r2SCAN predicts that orthorhombic TaCrAl (Imma) has an absolute value of the nuclear quadrupole coupling constant of chromium of 6.97 MHz, a highest nuclear quadrupole resonance frequency of chromium of 3.48 MHz, an electric field gradient V_zz at Al of -1.76 ×10²¹ V/m², an asymmetry parameter η of the Al EFG tensor of 0.94, an absolute value of the nuclear quadrupole coupling constant of aluminum of 6.25 MHz and a highest nuclear quadrupole resonance frequency of aluminum of 1.67 MHz. r2SCAN gives Ti6PdZn (Pm-3) a log-log slope of magnetic moment versus volume of 2.55 and a hydrostatic bulk modulus of 127 GPa.